{"compound": "Y2AgSn", "space_group": "Fm-3m", "method": "LDA", "bulk modulus K [GPa]": 81}